Computed values

Compound & Symmetry & Case & Theory & Remark & Result \\
\hline
Si5C3 & P3m1 & (11-20) surface, 7.9 Å film & DFT (PBEsol) & - & DOS near E$_F$ (about ±0.2 eV) 0.223 states/eV per atom \\
ordered Sn$_{0.1875}$Ge$_{0.1875}$Si$_{0.625}$ & Cm, no. 8 & As$_{Ge}$ (site 1 of 3), 1 in 6 & HSE06 hybrid DFT & doubtful: it includes the strain energy of another functional's geometry & energy of substitution 0.38 eV \\
hafnium titanium nitride (Hf$_5$TiN$_6$) & P2/m, no. 10 & - & mBEEF & - & DOS near E$_F$ (about ±0.4 eV) 0.327 states/eV per atom \\
rhodium cobalt selenide (Rh$_2$CoSe$_6$) & C2/m, no. 12 & (110) surface plane, 7.2 Å film & DFT (PBEsol) & - & WF 5.24 eV \\
potassium germanium chloride & P$\bar{1}$, no. 2 & neutral V$_{Cl}$ (4-fold site), 30-atom cell, from the pure elements & DFT-LDA & doubtful: it includes the strain energy of another functional's geometry & formation energy E$_f$ 2.99 eV \\
scandium zinc rhodium oxide (ScZnRhO$_4$) & Imma, no. 74 & neutral V$_{Zn}$, 28-atom cell & DFT (PBEsol) & doubtful: the moment doesn't fit the electron count, so bands are partly filled on this k-mesh & total magnetic moment per cell 1.174 μ_B; highest spin moment of any atom 0.208 μ_B \\
ordered Hg$_{0.8}$Zn$_{0.2}$Se$_{0.2}$Te$_{0.8}$ & I$\bar{4}$, no. 82 & neutral V$_{Te}$, 30-atom cell & r2SCAN meta-GGA & doubtful: the result may have an error that comes from the set-up or the analysis & average outward displacement of the defect's nearest neighbors -0.255 angstrom \\
pyrite-type palladium pernitride & - & neutral V$_{N}$, 48-atom cell & r2SCAN meta-GGA & - & average outward displacement of the defect's nearest neighbors 0.079 angstrom; maximum change in position of a host atom 0.143 angstrom \\